crystal; symmetry; system; method; remark; result
addition MoOF4(g) + SiH2Cl2(g) → Mo(SiH2ClO)ClF4(g); -; -; PW6B95-D3(BJ)//ωB97X-D3(BJ); not checked against measurements; activation enthalpy ΔH‡ at 298 K for the singlet pathway from isolated reactants 104.3 kJ mol⁻¹
one Na atom on free-standing monolayer 1H-MoS2 with two S vacancies, one in each face and as close as they can be; -; at the transition state for passing through; r2SCAN+rVV10; -; "out-of-plane distance from the centre plane of the sheet 0.00 Å; atoms-in-molecules (AIM) charge on Na 0.74 e; Hirshfeld moment on Na 0.01 μ_B; total spin moment M_tot 1 μ_B; shortest Na–Mo distance d_min 2.42 Å; deformation energy of the sheet 4.59 eV"
monoclinic HfO2; P21/c; vacancy of Hf, net spin 1 μB at charge -1 and 0 μB at charge -2, in a metastable form at charge -2; r2SCAN + one-dimensional multiphonon theory with HSE06 coupling; "one charge is never the lowest (negative U); one vibration describes it poorly; the host also self-traps holes; from an extrapolated curve; near or past the s-wave limit, so it only shows fast capture; such values missed their lab check badly, and real capture can be far faster"; direct multiphonon hole capture cross-section at room temperature, charge state -2 2.1e-13 cm²
loss of one Cl atom from adsorbed AlCl2 to the surface, forming AlCl* and Cl*, on Al-terminated Al3Ta(110); -; -; harmonic transition-state theory on r2SCAN+rVV10//rev-vdW-DF2; the same calculation in rev-vdW-DF2 missed its lab check on barriers; "log10 of the forward rate constant in s⁻¹ at 200 °C 6.5; log10 of the forward rate constant in s⁻¹ at 300 °C 7.7; log10 of the forward rate constant in s⁻¹ at 400 °C 8.4; log10 of the reverse reaction rate per site in s⁻¹ at unit coverages and 300 °C 13.0"
LiZnGe (lithium zinc germanide); P-6m2, No. 187; r2SCAN-relaxed structure; DFT-r2SCAN; -; "a-axis ρ₀λ figure of merit in the constant-mean-free-path approximation 20.1 ×10⁻¹⁶ Ω m²; ρλ along the c axis at constant λ 51.9 ×10⁻¹⁶ Ω m²; ρλ (constant λ, from direction-averaged σ) 25.3 ×10⁻¹⁶ Ω m²"
reaction RhCp(CO)* → Rh(Cp)* + CO* on Al/Rh-terminated RhAl(110); -; -; rev-vdW-DF2; this method missed its lab check; energy barrier for the surface reaction from the adsorbed initial state 0.50 eV
gaseous LaMeCl2; -; name: dichloro(methyl)lanthanum; binary-encounter-Bethe (BEB) theory on Hartree-Fock orbitals with an ωB97M-V threshold; "not checked against measurements; Hartree-Fock's electronic state may differ from DFT's"; "total ionization cross section at an incident electron energy of 70 eV 14.9 Å²; total ionization cross section at an incident electron energy of 100 eV 14.2 Å²; total ionization cross section at an incident electron energy of 200 eV 10.9 Å²; total ionization cross section at an incident electron energy of 500 eV 6.24 Å²; total ionization cross section at an incident electron energy of 1000 eV 3.74 Å²"
a-GaZnO (Ga:Zn = 1:2); -; "Zn atom (neighbours O at 1.97, 1.98, 2.01, 2.15 and 2.36 Å; nearest metal Zn at 2.76 Å; 4.82 Å from the defect) at interstitial H (charge 0; as a hydroxyl; nearest metals Ga at 2.4 Å, Zn at 2.5 Å, Ga at 2.6 Å, Zn at 2.7 Å and Zn at 2.8 Å)"; HSE06 on r2SCAN geometries; "a learned potential made the glass; this form is never the stable one in HSE06"; "site-projected s spin magnetisation (PAW sphere) 0.003 electrons; n_p↑ − n_p↓ within the atomic PAW sphere 0.002 electrons; d contribution to the atomic spin moment inside the PAW sphere 0.001 electrons"